{"formula": "cubic In2O3", "case": "N–vacancy complex (NO–VO), net charge +1 e", "xc": "r²SCAN", "net atomic charge from Bader analysis for one In atom 3.1 Å from the center of the defect [e]": 1.87, "net atomic charge from Bader analysis for one O atom 3.2 Å from the center of the defect [e]": -1.28, "net atomic charge from Bader analysis for one In atom 3.3 Å from the center of the defect [e]": 1.86, "net atomic charge from Bader analysis for one In atom 3.4 Å from the center of the defect [e]": 1.85, "net atomic charge from Bader analysis for one O atom 3.9 Å from the center of the defect [e]": -1.27, "net atomic charge from Bader analysis for one O atom 4.2 Å from the center of the defect [e]": -1.28}